Relaxed structures from a DFT study of these cases:
- the Ti-O pair (Ti on Co's site and interstitial O) in Co (Fm-3m); 108-site supercell
- Ti on Co's site in Co (Fm-3m); 108-site supercell
- interstitial O in Co (Fm-3m); 108-site supercell

They can include metastable forms, forms that only their symmetry keeps from distorting, and reference structures, such as a clean host or a free molecule. Many lattices were held, and may come from another functional. Learned potentials proposed many of the starting structures, and made any amorphous part.

A supercell with Ti in place of Co and interstitial O (107 Co, 1 O and 1 Ti atoms, net moment 189.4 μB), relaxed in r2SCAN:
109
Lattice="0 -10.5386 0 -10.5386 0 0 0 0 -10.5386" pbc="T T T"
Ti 0 -8.782 -8.925
Co -7.021 -8.782 -8.807
Co -3.517 -8.782 -8.807
Co -8.724 -6.967 -8.813
Co -5.269 -7.019 -8.79
Co -1.815 -6.967 -8.813
Co -7.007 -5.251 -8.787
Co -3.531 -5.251 -8.787
Co 0 -5.265 -8.807
Co -8.776 -3.513 -8.79
Co -5.269 -3.513 -8.785
Co -1.763 -3.513 -8.79
Co -7.007 -1.775 -8.787
Co -3.531 -1.775 -8.787
Co 0 -1.761 -8.807
Co -8.724 -0.059 -8.813
Co -1.815 -0.059 -8.813
Co -5.269 -0.007 -8.79
Co -8.593 -8.782 -7.01
Co -5.269 -8.782 -7.027
Co -1.945 -8.782 -7.01
O 0 -8.782 -7.037
Co -7.007 -7.001 -7.023
Co -3.532 -7.001 -7.023
Co 0 -6.837 -7.01
Co -8.757 -5.25 -7.023
Co -5.269 -5.255 -7.02
Co -1.781 -5.25 -7.023
Co -7.012 -3.513 -7.02
Co -3.527 -3.513 -7.02
Co 0 -3.513 -7.027
Co -8.757 -1.775 -7.023
Co -5.269 -1.77 -7.02
Co -1.781 -1.775 -7.023
Co 0 -0.189 -7.01
Co -7.007 -0.025 -7.023
Co -3.532 -0.025 -7.023
Co -5.269 -7.017 -5.258
Co -7.018 -5.261 -5.261
Co -3.521 -5.261 -5.261
Co -8.773 -3.513 -5.258
Co -5.269 -3.513 -5.258
Co -1.765 -3.513 -5.258
Co -7.018 -1.765 -5.261
Co -3.521 -1.765 -5.261
Co -5.269 -0.009 -5.258
Co -7.003 -8.782 -5.241
Co -3.535 -8.782 -5.241
Co -8.758 -7.002 -5.244
Co -1.78 -7.002 -5.244
Co 0 -5.247 -5.241
Co 0 -1.779 -5.241
Co -8.758 -0.024 -5.244
Co -1.78 -0.024 -5.244
Co 0 -8.782 -5.101
Co -8.765 -8.782 -3.493
Co -5.269 -8.782 -3.504
Co -1.774 -8.782 -3.493
Co -7.016 -7.017 -3.506
Co -3.522 -7.017 -3.506
Co 0 -7.008 -3.493
Co -8.774 -5.26 -3.506
Co -5.269 -5.263 -3.509
Co -1.765 -5.26 -3.506
Co -7.02 -3.513 -3.509
Co -3.519 -3.513 -3.509
Co 0 -3.513 -3.504
Co -8.774 -1.766 -3.506
Co -5.269 -1.762 -3.509
Co -1.765 -1.766 -3.506
Co -7.016 -0.008 -3.506
Co -3.522 -0.008 -3.506
Co 0 -0.017 -3.493
Co -7.001 -8.782 -1.769
Co -3.537 -8.782 -1.769
Co -8.769 -7.013 -1.755
Co -5.269 -7.014 -1.763
Co -1.77 -7.013 -1.755
Co -7.017 -5.261 -1.761
Co -3.521 -5.261 -1.761
Co 0 -5.245 -1.769
Co -8.771 -3.513 -1.763
Co -5.269 -3.513 -1.761
Co -1.768 -3.513 -1.763
Co -7.017 -1.765 -1.761
Co -3.521 -1.765 -1.761
Co 0 -1.781 -1.769
Co -8.769 -0.013 -1.755
Co -5.269 -0.012 -1.763
Co -1.77 -0.013 -1.755
Co 0 -8.782 -1.718
Co -8.71 -8.782 -0.055
Co -1.828 -8.782 -0.055
Co 0 -6.954 -0.055
Co 0 -0.072 -0.055
Co -5.269 -8.782 -0.013
Co -7.011 -7.011 -0.015
Co -3.527 -7.011 -0.015
Co -8.767 -5.255 -0.015
Co -5.269 -5.257 -0.008
Co -1.771 -5.255 -0.015
Co -7.014 -3.513 -0.008
Co -3.525 -3.513 -0.008
Co 0 -3.513 -0.013
Co -8.767 -1.771 -0.015
Co -5.269 -1.768 -0.008
Co -1.771 -1.771 -0.015
Co -7.011 -0.015 -0.015
Co -3.527 -0.015 -0.015

A supercell with Ti in place of Co and interstitial O (107 Co, 1 O and 1 Ti atoms, net moment 189.8 μB), relaxed in r2SCAN:
109
Lattice="0 -10.5386 0 -10.5386 0 0 0 0 -10.5386" pbc="T T T"
Co -8.747 -6.99 -8.956
Co -7.013 -8.804 -8.804
Co -3.49 -8.789 -8.789
Ti -0.036 -8.818 -8.818
Co -5.249 -7.027 -8.804
Co -1.807 -6.98 -8.799
Co -0.022 -5.257 -8.804
Co -6.993 -5.237 -8.804
Co -3.523 -5.248 -8.791
Co -8.783 -3.492 -8.804
Co -5.264 -3.507 -8.789
Co -1.761 -3.502 -8.789
Co -7.005 -1.766 -8.791
Co -3.526 -1.77 -8.791
Co -0.007 -1.734 -8.789
Co -8.737 -0.05 -8.799
Co -5.258 -0.004 -8.789
Co -1.805 -0.049 -8.787
Co -8.747 -8.956 -6.99
Co -5.249 -8.804 -7.027
Co -1.807 -8.799 -6.98
O -8.798 -7.041 -7.041
Co -6.859 -7.027 -7.027
Co -3.513 -7.021 -7.021
Co -0.174 -6.99 -6.99
Co -5.253 -5.247 -7.025
Co -1.783 -5.24 -7.021
Co -8.783 -5.103 -7.027
Co -7.004 -3.496 -7.025
Co -3.517 -3.5 -7.023
Co -0.021 -3.492 -7.027
Co -8.777 -1.757 -7.021
Co -5.257 -1.76 -7.023
Co -1.774 -1.757 -7.02
Co -0.017 -0.05 -6.98
Co -6.996 -0.027 -7.021
Co -3.514 -0.018 -7.02
Co -0.022 -8.804 -5.257
Co -7.007 -5.25 -5.25
Co -3.517 -5.259 -5.259
Co -5.266 -3.509 -5.264
Co -1.767 -3.506 -5.258
Co -7.015 -1.76 -5.259
Co -3.517 -1.761 -5.259
Co -5.263 -0.01 -5.258
Co -1.77 -0.013 -5.256
Co -6.993 -8.804 -5.237
Co -3.523 -8.791 -5.248
Co -5.253 -7.025 -5.247
Co -1.783 -7.021 -5.24
Co -0.022 -5.237 -5.237
Co -8.781 -3.496 -5.247
Co -0.009 -1.766 -5.248
Co -8.778 -0.027 -5.24
Co -8.783 -7.027 -5.103
Co -8.783 -8.804 -3.492
Co -5.264 -8.789 -3.507
Co -1.761 -8.789 -3.502
Co -7.004 -7.025 -3.496
Co -3.517 -7.023 -3.5
Co -0.021 -7.027 -3.492
Co -5.266 -5.264 -3.509
Co -1.767 -5.258 -3.506
Co -8.781 -5.247 -3.496
Co -7.021 -3.509 -3.509
Co -3.518 -3.511 -3.511
Co -0.007 -3.507 -3.507
Co -8.779 -1.76 -3.5
Co -5.267 -1.762 -3.511
Co -1.766 -1.762 -3.508
Co -7.015 -0.01 -3.506
Co -3.519 -0.01 -3.508
Co -0.007 -0.004 -3.502
Co -7.005 -8.791 -1.766
Co -3.526 -8.791 -1.77
Co -8.777 -7.021 -1.757
Co -5.257 -7.023 -1.76
Co -1.774 -7.02 -1.757
Co -7.015 -5.259 -1.76
Co -3.517 -5.259 -1.761
Co -0.009 -5.248 -1.766
Co -8.779 -3.5 -1.76
Co -5.267 -3.511 -1.762
Co -1.766 -3.508 -1.762
Co -7.015 -1.761 -1.761
Co -3.518 -1.762 -1.762
Co -0.009 -1.77 -1.77
Co -8.776 -0.018 -1.757
Co -5.264 -0.01 -1.762
Co -1.768 -0.012 -1.759
Co -0.007 -8.789 -1.734
Co -8.737 -8.799 -0.05
Co -0.017 -6.98 -0.05
Co -5.258 -8.789 -0.004
Co -1.805 -8.787 -0.049
Co -6.996 -7.021 -0.027
Co -3.514 -7.02 -0.018
Co -5.263 -5.258 -0.01
Co -1.77 -5.256 -0.013
Co -8.778 -5.24 -0.027
Co -7.015 -3.506 -0.01
Co -3.519 -3.508 -0.01
Co -0.007 -3.502 -0.004
Co -8.776 -1.757 -0.018
Co -5.264 -1.762 -0.01
Co -1.768 -1.759 -0.012
Co -7.013 -0.013 -0.013
Co -3.515 -0.012 -0.012
Co -0.004 -0.049 -0.049

A supercell with Ti in place of Co and interstitial O (107 Co, 1 O and 1 Ti atoms, net moment 189.5 μB), relaxed in r2SCAN:
109
Lattice="0 -10.5386 0 -10.5386 0 0 0 0 -10.5386" pbc="T T T"
Co -3.483 -8.782 -8.953
Ti -10.526 -8.782 -8.81
Co -7.07 -8.782 -8.803
Co -8.749 -6.976 -8.789
Co -5.293 -7.008 -8.802
Co -1.775 -6.957 -8.811
Co -10.532 -5.277 -8.789
Co -7.023 -5.252 -8.786
Co -3.525 -5.241 -8.802
Co -8.784 -3.513 -8.79
Co -5.279 -3.513 -8.787
Co -1.748 -3.513 -8.791
Co -7.023 -1.773 -8.786
Co -3.525 -1.785 -8.802
Co -10.532 -1.748 -8.789
Co -1.775 -0.069 -8.811
Co -8.749 -0.05 -8.789
Co -5.293 -0.017 -8.802
Co -8.744 -8.782 -6.981
Co -5.445 -8.782 -7.029
O -3.524 -8.782 -7.026
Co -1.611 -8.782 -6.995
Co -10.526 -6.97 -6.984
Co -7.044 -7 -7.019
Co -3.507 -6.855 -7.026
Co -8.778 -5.255 -7.02
Co -5.288 -5.251 -7.022
Co -1.74 -5.245 -7.019
Co -10.524 -3.513 -7.027
Co -7.032 -3.513 -7.022
Co -3.517 -3.513 -7.022
Co -8.778 -1.771 -7.02
Co -5.288 -1.775 -7.022
Co -1.74 -1.781 -7.019
Co -3.507 -0.171 -7.026
Co -10.526 -0.056 -6.984
Co -7.044 -0.026 -7.019
Co -10.519 -8.782 -5.257
Co -8.777 -7.012 -5.255
Co -10.53 -5.252 -5.251
Co -7.027 -5.261 -5.261
Co -8.776 -3.513 -5.256
Co -5.275 -3.513 -5.261
Co -1.749 -3.513 -5.256
Co -10.53 -1.773 -5.251
Co -7.027 -1.765 -5.261
Co -8.777 -0.014 -5.255
Co -7.033 -8.782 -5.234
Co -5.288 -7.004 -5.246
Co -1.737 -6.998 -5.241
Co -3.513 -5.25 -5.247
Co -3.513 -1.775 -5.247
Co -5.288 -0.022 -5.246
Co -1.737 -0.028 -5.241
Co -3.515 -8.782 -5.102
Co -8.784 -8.782 -3.498
Co -5.286 -8.782 -3.498
Co -1.735 -8.782 -3.493
Co -10.531 -7.02 -3.502
Co -7.026 -7.017 -3.505
Co -3.517 -7.003 -3.495
Co -8.776 -5.259 -3.507
Co -5.274 -5.262 -3.507
Co -1.753 -5.258 -3.507
Co -10.531 -3.513 -3.509
Co -7.025 -3.513 -3.508
Co -3.514 -3.513 -3.503
Co -8.776 -1.766 -3.507
Co -5.274 -1.764 -3.507
Co -1.753 -1.768 -3.507
Co -10.531 -0.005 -3.502
Co -7.026 -0.009 -3.505
Co -3.517 -0.023 -3.495
Co -7.026 -8.782 -1.768
Co -3.526 -8.782 -1.767
Co -8.776 -7.011 -1.759
Co -5.278 -7.015 -1.759
Co -1.755 -7.009 -1.762
Co -10.533 -5.25 -1.769
Co -7.027 -5.262 -1.759
Co -3.518 -5.254 -1.76
Co -8.777 -3.513 -1.762
Co -5.278 -3.513 -1.759
Co -1.753 -3.513 -1.764
Co -10.533 -1.775 -1.769
Co -7.027 -1.764 -1.759
Co -3.518 -1.772 -1.76
Co -8.776 -0.014 -1.759
Co -5.278 -0.011 -1.759
Co -1.755 -0.017 -1.762
Co -10.528 -8.782 -1.738
Co -8.747 -8.782 -0.055
Co -1.776 -8.782 -0.068
Co -5.293 -8.782 -0.012
Co -10.536 -6.974 -0.049
Co -7.032 -7.015 -0.01
Co -3.517 -7 -0.024
Co -8.777 -5.26 -0.01
Co -5.277 -5.259 -0.008
Co -1.759 -5.254 -0.017
Co -10.535 -3.513 -0.004
Co -7.026 -3.513 -0.007
Co -3.522 -3.513 -0.015
Co -8.777 -1.766 -0.01
Co -5.277 -1.766 -0.008
Co -1.759 -1.772 -0.017
Co -10.536 -0.052 -0.049
Co -7.032 -0.011 -0.01
Co -3.517 -0.026 -0.024

A supercell with Ti in place of Co and interstitial O (107 Co, 1 O and 1 Ti atoms, net moment 189.2 μB), relaxed in r2SCAN:
109
Lattice="0 -10.5386 0 -10.5386 0 0 0 0 -10.5386" pbc="T T T"
Co -8.599 -6.842 -9.026
Co -7.011 -8.806 -8.806
Co -3.496 -8.786 -8.786
Ti -0.029 -8.812 -8.812
Co -5.277 -7.027 -8.787
Co -1.826 -6.97 -8.805
Co -0.023 -5.255 -8.806
Co -6.974 -5.218 -8.794
Co -3.535 -5.25 -8.791
Co -8.783 -3.52 -8.787
Co -5.256 -3.5 -8.788
Co -1.764 -3.505 -8.792
Co -7.006 -1.779 -8.791
Co -3.524 -1.767 -8.787
Co -0.004 -1.739 -8.786
Co -8.726 -0.069 -8.805
Co -1.811 -0.054 -8.779
Co -5.261 -0.007 -8.792
O -9.511 -7.755 -7.755
Co -5.277 -8.787 -7.027
Co -1.826 -8.805 -6.97
Co -7.002 -7.012 -7.012
Co -3.517 -7.017 -7.017
Co -5.267 -5.262 -7.02
Co -8.768 -5.246 -7.012
Co -1.825 -5.202 -7.021
Co -7.018 -3.511 -7.02
Co -3.534 -3.499 -7.018
Co -0.005 -3.52 -7.027
Co -8.774 -1.76 -7.017
Co -5.255 -1.777 -7.018
Co -1.773 -1.77 -7.016
Co -6.958 -0.068 -7.021
Co -0.023 -0.069 -6.97
Co -3.527 -0.017 -7.016
Co -8.599 -9.026 -6.842
Co -0.244 -6.842 -6.842
Co -0.023 -8.806 -5.255
Co -5.267 -7.02 -5.262
Co -7.022 -5.266 -5.266
Co -3.53 -5.254 -5.254
Co -8.777 -3.511 -5.262
Co -5.269 -3.512 -5.261
Co -1.773 -3.501 -5.25
Co -7.01 -1.774 -5.254
Co -3.518 -1.762 -5.255
Co -5.258 -0.017 -5.25
Co -1.774 -0.017 -5.257
Co -6.974 -8.794 -5.218
Co -3.535 -8.791 -5.25
Co -8.768 -7.012 -5.246
Co -1.825 -7.021 -5.202
Co -0.012 -5.218 -5.218
Co -0.009 -1.779 -5.25
Co -8.778 -0.068 -5.202
Co -8.783 -8.787 -3.52
Co -5.256 -8.788 -3.5
Co -1.764 -8.792 -3.505
Co -7.018 -7.02 -3.511
Co -3.534 -7.018 -3.499
Co -0.005 -7.027 -3.52
Co -8.777 -5.262 -3.511
Co -5.269 -5.261 -3.512
Co -1.773 -5.25 -3.501
Co -7.018 -3.512 -3.512
Co -3.519 -3.508 -3.508
Co -0.006 -3.5 -3.5
Co -8.774 -1.777 -3.499
Co -5.264 -1.762 -3.508
Co -1.765 -1.762 -3.506
Co -7.007 -0.017 -3.501
Co -3.518 -0.009 -3.506
Co -0.01 -0.007 -3.505
Co -7.006 -8.791 -1.779
Co -3.524 -8.787 -1.767
Co -8.774 -7.017 -1.76
Co -5.255 -7.018 -1.777
Co -1.773 -7.016 -1.77
Co -7.01 -5.254 -1.774
Co -3.518 -5.255 -1.762
Co -0.009 -5.25 -1.779
Co -8.774 -3.499 -1.777
Co -5.264 -3.508 -1.762
Co -1.765 -3.506 -1.762
Co -7.012 -1.762 -1.762
Co -3.516 -1.76 -1.76
Co -0.005 -1.767 -1.767
Co -8.772 -0.017 -1.77
Co -5.262 -0.009 -1.762
Co -1.767 -0.01 -1.757
Co -0.004 -8.786 -1.739
Co -8.726 -8.805 -0.069
Co -1.811 -8.779 -0.054
Co -6.958 -7.021 -0.068
Co -0.023 -6.97 -0.069
Co -8.778 -5.202 -0.068
Co -10.535 -0.054 -0.054
Co -5.261 -8.792 -0.007
Co -3.527 -7.016 -0.017
Co -5.258 -5.25 -0.017
Co -1.774 -5.257 -0.017
Co -7.007 -3.501 -0.017
Co -3.518 -3.506 -0.009
Co -0.01 -3.505 -0.007
Co -8.772 -1.77 -0.017
Co -5.262 -1.762 -0.009
Co -1.767 -1.757 -0.01
Co -7.013 -0.017 -0.017
Co -3.513 -0.01 -0.01
